Simulation summary

Task: estimate the MS1 result for BaPt2In (R-3m).
Answer: volume 26.0 Å³/atom